Computed values

Formula  Symmetry  System  Method  Remark  Formation energy E_f [eV]
In7As5Sb2  Cm  neutral In vacancy (site 4 of 7), 42-atom cell, from the pure elements  HSE06  doubtful: it includes the strain energy of another functional's geometry  2.7